Computed values

* amorphous Ga2O3, O atom (bonded to 3 Ga; 2.49 Å from the defect) at interstitial H (charge -1; as a hydroxyl; nearest metals Ga at 2.3 Å, Ga at 2.5 Å, Ga at 2.7 Å, Ga at 2.8 Å and Ga at 3.0 Å): LAK on r2SCAN geometries (remark: such values missed their lab check; a learned potential made the glass; metals trap two of the electrons; includes a lasting rearrangement of the glass) quadrupole coupling C_Q of ¹⁷O 3.99 MHz
* amorphous oxide with a metal composition of In:Ga:Zn = 2:1:3, O atom (bonded to 1 In, 2 Ga and 1 Zn; 3.78 Å from the defect) at interstitial H (charge -1; as a hydroxyl; nearest metals Zn at 2.5 Å, Zn at 2.6 Å, Zn at 2.6 Å, Ga at 2.7 Å and In at 2.7 Å): HSE06 on r2SCAN geometries (remark: such values missed their lab check; a learned potential made the glass; it may ionize in a larger cell; metals trap two of the electrons, and in HSE06 such forms are almost never as stable as charge +1; the sign means little, as η is near 1) quadrupole coupling C_Q of ¹⁷O 1.60 MHz
* amorphous In-Ga-O with In:Ga = 1:1, O atom (bonded to 1 In and 2 Ga; 2.89 Å from the defect) at interstitial H (charge -1; as a hydroxyl; nearest metals In at 2.4 Å, Ga at 2.4 Å, Ga at 2.5 Å, Ga at 2.8 Å and Ga at 3.1 Å): HSE06 on r2SCAN geometries (remark: such values missed their lab check; a learned potential made the glass; it may ionize in a larger cell; metals trap two of the electrons, and in HSE06 such forms are almost never as stable as charge +1) quadrupole coupling C_Q of ¹⁷O 4.41 MHz
* amorphous In-Ga-Zn oxide (In:Ga:Zn = 3:2:1), O atom (neighbours Ga at 1.91 Å (which has 5 O), In at 2.06 Å (6 O), In at 2.18 Å (6 O), In at 2.32 Å (6 O); 2.36 Å from the defect) at an O vacancy (charge +2; the missing O was bonded to 3 In and 1 Zn; nearest metals In at 2.3 Å, In at 2.3 Å, Zn at 2.5 Å, In at 2.5 Å and Ga at 3.4 Å): HSE06 on r2SCAN geometries (remark: such values missed their lab check; a learned potential made the glass; includes a lasting rearrangement of the glass) quadrupole coupling C_Q of ¹⁷O 1.66 MHz, field-gradient asymmetry η 0.30
* amorphous In-Ga-O with In:Ga = 1:5, O atom (bonded to 1 In and 2 Ga; 2.92 Å from the defect) at an O vacancy holding one H (charge -1; as H on metal; the missing O was bonded to 1 In and 2 Ga; nearest metals In at 1.9 Å, Ga at 2.0 Å, Ga at 2.8 Å, Ga at 3.5 Å and Ga at 3.6 Å): HSE06 on r2SCAN geometries (remark: such values missed their lab check; a learned potential made the glass; it may ionize in a larger cell; metals trap two of the electrons, and in HSE06 such forms are almost never as stable as charge +1) quadrupole coupling C_Q of ¹⁷O 5.12 MHz
* amorphous In-Ga-O with In:Ga = 3:1, O atom (bonded to 3 In and 1 Ga at 1.88 to 2.35 Å), no defects, quench #7: r2SCAN (remark: such values missed their lab check; a learned potential made the glass) quadrupole coupling C_Q of ¹⁷O 3.64 MHz, field-gradient asymmetry η 0.33
* amorphous In-Zn oxide (In:Zn = 2:1), O atom (neighbours Zn at 1.93 Å (which has 4 O), Zn at 2.07 Å (3 O), In at 2.16 Å (6 O), In at 2.41 Å (6 O); 3.54 Å from the defect) at an O vacancy (charge 0; the missing O was bonded to 1 In and 2 Zn; nearest metals Zn at 1.7 Å, In at 1.8 Å, Zn at 2.4 Å, In at 3.5 Å and In at 3.5 Å): LAK on r2SCAN geometries (remark: such values missed their lab check; a learned potential made the glass; includes a lasting rearrangement of the glass) quadrupole coupling C_Q of ¹⁷O -1.53 MHz, field-gradient asymmetry η 0.18
* amorphous oxide with a metal composition of In:Ga:Zn = 10:1:1, O atom (bonded to 2 In, 1 Ga and 1 Zn at 1.84 to 2.27 Å), no defects, quench #5: r2SCAN (remark: such values missed their lab check; a learned potential made the glass) quadrupole coupling C_Q of ¹⁷O -3.60 MHz, field-gradient asymmetry η 0.59
* amorphous In-Ga-O with In:Ga = 1:2, O atom (bonded to 1 In and 2 Ga at 1.85 to 2.10 Å) (the lower in coupling of 2 such), no defects, quench #8: r2SCAN (remark: such values missed their lab check; a learned potential made the glass) quadrupole coupling C_Q of ¹⁷O 4.53 MHz, field-gradient asymmetry η 0.78
* amorphous In-Ga-Zn oxide (In:Ga:Zn = 2:3:1), O atom (bonded to 3 In; 2.86 Å from the defect) at an O vacancy (charge 0; the missing O was bonded to 1 In and 2 Ga; nearest metals In at 1.6 Å, Ga at 1.8 Å, Ga at 2.1 Å, In at 2.9 Å and In at 3.6 Å): HSE06 on r2SCAN geometries (remark: such values missed their lab check; a learned potential made the glass) quadrupole coupling C_Q of ¹⁷O 6.14 MHz
* amorphous Ga-Zn oxide (Ga:Zn = 1:5), O atom (bonded to 4 Zn; 2.93 Å from the defect) at interstitial H (charge -1; as a hydroxyl; nearest metals Zn at 2.3 Å, Zn at 2.3 Å, Ga at 2.4 Å, Zn at 2.4 Å and Zn at 2.6 Å): HSE06 on r2SCAN geometries (remark: such values missed their lab check; a learned potential made the glass; it may ionize in a larger cell; metals trap two of the electrons, and in HSE06 such forms are almost never as stable as charge +1) quadrupole coupling C_Q of ¹⁷O 1.76 MHz
* amorphous In-Ga-Zn oxide (In:Ga:Zn = 2:1:2), O atom (bonded to 1 In, 2 Ga and 1 Zn; 2.95 Å from the defect) at an O vacancy with one H 2.3 Å away (charge -1; as H on metal; the missing O was bonded to 2 In and 1 Zn; the metals nearest to the vacant site are In at 1.6 Å, In at 1.8 Å, Zn at 2.3 Å, Zn at 2.8 Å and Zn at 3.3 Å): r2SCAN (remark: such values missed their lab check; a learned potential made the glass; metals trap two of the electrons, and in HSE06 such forms are almost never as stable as charge +1) quadrupole coupling C_Q of ¹⁷O -2.14 MHz, field-gradient asymmetry η 0.75
* amorphous Ga-Zn-O with Ga:Zn = 5:1, O atom (bonded to 2 Ga and 1 Zn; 3.35 Å from the defect) at an O vacancy (charge +2; the missing O was bonded to 2 Ga and 1 Zn; nearest metals Zn at 2.2 Å, Ga at 2.4 Å, Ga at 2.9 Å, Zn at 3.3 Å and Ga at 3.3 Å): HSE06 on r2SCAN geometries (remark: such values missed their lab check; a learned potential made the glass; includes a lasting rearrangement of the glass) quadrupole coupling C_Q of ¹⁷O 5.65 MHz
* amorphous Ga-Zn-O with Ga:Zn = 1:1, O atom (bonded to 4 Zn; 2.83 Å from the defect) at an O vacancy (charge +2; the missing O was bonded to 2 Ga and 2 Zn; nearest metals Ga at 1.9 Å, Zn at 2.2 Å, Zn at 2.3 Å, Ga at 3.3 Å and Zn at 3.6 Å): r2SCAN (remark: such values missed their lab check; a learned potential made the glass; includes a lasting rearrangement of the glass) quadrupole coupling C_Q of ¹⁷O 3.76 MHz, field-gradient asymmetry η 0.73
* amorphous Ga-Zn-O with Ga:Zn = 1:2, O atom (bonded to 1 Ga and 2 Zn; 3.94 Å from the defect) at interstitial H (charge -1; as a hydroxyl; nearest metals Zn at 2.4 Å, Zn at 2.4 Å, Zn at 2.7 Å, Zn at 2.9 Å and Ga at 3.3 Å): HSE06 on r2SCAN geometries (remark: such values missed their lab check; a learned potential made the glass; metals trap two of the electrons, and in HSE06 such forms are almost never as stable as charge +1; includes a lasting rearrangement of the glass) quadrupole coupling C_Q of ¹⁷O 5.37 MHz
* amorphous In-Ga-Zn oxide (In:Ga:Zn = 1:4:1), O atom (bonded to 3 Ga; 2.78 Å from the defect) at an O vacancy (charge 0; the missing O was bonded to 2 Ga and 1 Zn; nearest metals Zn at 1.3 Å, Ga at 1.5 Å, Ga at 2.9 Å, Ga at 3.2 Å and Ga at 3.3 Å): r2SCAN (remark: such values missed their lab check; a learned potential made the glass) quadrupole coupling C_Q of ¹⁷O 6.05 MHz, field-gradient asymmetry η 0.41